DFT results

Q: What does DFT-r2SCAN give for PbPr2S4 in I-42d (carriers: electrons, per-atom: 0.05)?
A: The r2SCAN superconducting Tc for n-type doping of 0.05 electrons/atom is 4.2 K, the r2SCAN-based critical temperature for superconductivity in anisotropic theory under n-type doping of 0.05 electrons per atom is 4.2 K, the λ (r2SCAN, electron doping of 0.05 e/atom) is 0.69 and the ω_log (r2SCAN, electron doping of 0.05 e/atom) is 11.7 meV.

Task: estimate the DFT-r2SCAN result for NaTbSe2 in R-3m (carriers: electrons, per-atom: 0.05).
Answer: r2SCAN superconducting Tc for n-type doping of 0.05 electrons/atom 0.0 K, r2SCAN-based critical temperature for superconductivity in anisotropic theory under n-type doping of 0.05 electrons per atom 0.0 K, λ (r2SCAN, electron doping of 0.05 e/atom) 0.18 and ω_log (r2SCAN, electron doping of 0.05 e/atom) 13.5 meV